Calculated properties

r2SCAN gives BeGeN2 [I-42d] (remark: signs depend on the cell's orientation) an electronic part of the linear electro-optic coefficient r63 of -0.67 pm/V and an electronic part of the linear electro-optic coefficient r41 of -0.66 pm/V.

r2SCAN gives Al3As2CuSe2 [P-4m2] (remark: signs depend on the cell's orientation) an electronic part of the linear electro-optic coefficient r51 of -0.63 pm/V and an electronic part of the linear electro-optic coefficient r13 of -0.65 pm/V.

r2SCAN gives Al4MgS7 [Pmn21] (remark: signs depend on the cell's orientation) an electronic part of the linear electro-optic coefficient r23 of -0.37 pm/V, an electronic part of the linear electro-optic coefficient r33 of -0.06 pm/V, an electronic part of the linear electro-optic coefficient r13 of -1.02 pm/V, an electronic part of the linear electro-optic coefficient r51 of -1.09 pm/V and an electronic part of the linear electro-optic coefficient r42 of -0.38 pm/V.

r2SCAN gives Be4Te3Se [P-4m2] (remark: signs depend on the cell's orientation) an electronic part of the linear electro-optic coefficient r51 of -0.57 pm/V and an electronic part of the linear electro-optic coefficient r13 of -0.57 pm/V.